## beta-Ga2O3 [C2/m], W on Ga's site, on the Ga site with 6 O neighbours at a mean 2.00 Å, net spin 1 μB at charge +2 and 2 μB at charge +1
HISS results
remark: such values missed their lab check
photon energy of vertical emission on electron capture at charge +2, if radiative: 0.83 eV
optical ionization energy (vertical) for electron detrapping from charge +1: 3.05 eV

## 2-atom silver nucleus on the clean MgO(100) surface, before reaction with the surface
rev-vdW-DF2 results
remark: the same calculation in r2SCAN+rVV10 missed its lab check
energy of the heaped or upright form less the flat-lying form: -0.18 eV

## amorphous In-Ga-Zn-O (In:Ga:Zn = 2:1:2), O atom (bonded to 2 In and 2 Zn at 1.94 to 2.21 Å), undefected host, quenched structure no. 4
r2SCAN results
remark: such values missed their lab check; a learned potential made the glass; the sign means little, as η is near 1
¹⁷O quadrupolar coupling constant C_Q: 2.29 MHz
asymmetry parameter η of the electric field gradient tensor: 0.90

## ZrSiO4 [I41/amd], vacancy of Zr, charge +1, spin 1/2, about C1 symmetry, nucleus: Si with 4 O at 1.60 to 1.70 Å, 1.7 Å from the atom with the most spin
r2SCAN on HSE06 geometries results
remark: the state is in doubt
local spin population from Voronoi analysis: -0.009 electrons

## gaseous SbOBr2⁻, singlet, anion of: dibromooxoantimony
ωB97X-D3(BJ) results
stockholder (Hirshfeld) charge on Sb: 0.29 e
stockholder (Hirshfeld) charge on O: -0.56 e
Hirshfeld (stockholder) charge of each Br atom: -0.36 e

## monoclinic hafnium dioxide, N–Si complex (N_{i}–Si_{Hf}), C1 geometry, q = +3
HSE06 at r2SCAN's lattice results
average distance between the defect N atom and 2 neighboring O atoms: 1.363 Å
average distance between the defect Si atom and 3 neighboring O atoms: 1.723 Å

## Mg_Ti–V_O pair at a (100)-oriented 180° domain wall of tetragonal BaTiO3, a and b fixed to the SrTiO3 lattice, charge state 0, defect pair at (0.5, 0.5, 0.5) and (0.5, 0.5, 0) in the nonpolar parent cell, wall area 65 Å² per pair, wall kept planar during motion
PBEsol on r2SCAN+rVV10 geometries results
remark: not checked against measurements; the defect partly reverses its neighbours
energy barrier for the domain wall to step through the defect in the easier direction: 0.127 eV
activation energy of the single wall step that crosses the defect, taken in the harder direction: 0.137 eV
overall barrier to wall passage through the defect, lower-barrier direction: 0.340 eV
overall energy barrier for the domain wall to pass the defect, harder direction: 0.371 eV

## Pca2₁ Hf0.75Zr0.25O2 with 6.25% La on cation sites, compensated by vacancies on 1.56% of O sites, σ = 0, Hf23Zr7La2O63 SQS (one configuration), monodomain, direction 1 = longest axis, direction 3 = +P defined from the fluorite structure
LDA results
remark: not checked against measurements
piezoelectric coefficient e33: -1.59 C/m2
piezoelectric coefficient e31: -1.20 C/m2
piezoelectric coefficient e32: -1.48 C/m2
piezoelectric coefficient e15: -0.17 C/m2
piezoelectric coefficient e24: 0.68 C/m2

## otherwise H-passivated Ge(001)-2×1 surface, reaction H2O(g) → OH* + H* (dissociative adsorption) at the two atoms of one dimer (bare Ge and bare Ge), cell cross-section 2.56 nm² parallel to the surface
r2SCAN+rVV10 results
remark: this method missed its lab check on barriers
E_a (relative to the adsorbed state): 0.67 eV
TS energy vs. separated reactants: 0.07 eV
activation energy for the back reaction: 1.49 eV

## the gas-phase dissociative electron attachment e⁻ + SbMe2(iPr) → SbMe2 + iPr⁻
r2SCAN-D4//ωB97X-D3(BJ) results
remark: not checked against measurements
E_th (thermochemical, 0 K): 2.40 eV

## bare C54-TiSi2(001), surface Ti atom (bonded to 8 Si, and to O of the adsorbate; level with the adsorbate-free surface's top heavy atom; one of 2 alike) beside intact adsorbed HCOOH, coverage 0.64 per nm²
RPBE ΔSCF on r2SCAN+rVV10 geometries results
remark: its lab check passed, but had no case like this; the thin slab distorts; the surface is metastable, as it has a lower form
Ti 2p3/2 binding energy shift relative to the substrate peak: 0.51 eV

## gaseous Co(CO)2(NO)(CNMe)⁺, doublet, cation of: dicarbonyl(methyl isocyanide)(nitrosyl)cobalt
ωB97X-D3(BJ) results
stockholder (Hirshfeld) charge on Co: 0.17 e
Hirshfeld charge q(CO) of each carbonyl ligand: 0.17 e
Hirshfeld charge on the nitrosyl ligand: 0.16 e
Hirshfeld charge on the methyl isocyanide ligand: 0.33 e
unpaired spin population on cobalt from Hirshfeld analysis: 1.72
lowest Hirshfeld ligand spin population ρ_s(CO): 0.01

## amorphous TiO2 with 4.1 OH per nm², reaction O-H* + TiCl4 → O-TiCl3* + HCl, 1.46 nm² cell, gas at 10 Pa
transition-state theory on ωB97M-V//r2SCAN+rVV10 results
remark: not checked against measurements; one patch of a glass that a learned potential made
Arrhenius desorption energy E_des of the gaseous product, T = 250 °C: 0.39 eV
log10 k in s⁻¹ for the product desorption step at 250 °C: 11.5

## H transfer from adsorbed cyclo[CH2CH2CH2CHCHCH] to the Ru(10-15) surface to form adsorbed chd, chd: 1,3-cyclohexadiene
r2SCAN+rVV10//rev-vdW-DF2 results
remark: not checked against measurements
reaction energy for separately adsorbed reactants and products: -0.55 eV

## bare (100)-oriented TiN relative to amorphous Si3N4 with surface group densities of 4.3 nm⁻² for NH2 and 4.3 nm⁻² for NH, initial uptake of bis(ethylcyclopentadienyl)ruthenium after the inhibitor thiophene (100 Pa; a full layer wherever it stays), 10 Pa precursor partial pressure
transition-state theory on rev-vdW-DF2//r2SCAN+rVV10 (no better than guessing on published processes) results
remark: this method missed its lab check on sticking probabilities; first steps on ideal surfaces, not a film's selectivity; one patch of a glass that a learned potential made; the limits are for a further step that takes 1 s or no time; the slab has a lower form; this approach missed its lab check on selectivity
lower end of the estimated range of log10 of the TiN(100) versus Si3N4 uptake-rate ratio at 150 °C: 14.8
lower end of the estimated range of log10 of the TiN(100) versus Si3N4 uptake-rate ratio at 250 °C: 12.1
lower end of the estimated range of log10 of the TiN(100) versus Si3N4 uptake-rate ratio at 350 °C: 10.2
log10 of the TiN(100)/Si3N4 uptake rate ratio, upper limit, at 150 °C: 18.7
log10 of the TiN(100)/Si3N4 uptake rate ratio, upper limit, at 250 °C: 15.2
log10 of the TiN(100)/Si3N4 uptake rate ratio, upper limit, at 350 °C: 12.9

## gas-phase dipolar dissociation e⁻ + Ru(CO)3(NH3) → Ru(CO)3⁻ + NH3⁺ + e⁻
ωB97M-V//ωB97X-D3(BJ) results
remark: not checked against measurements
E_th (thermochemical, 0 K): 9.92 eV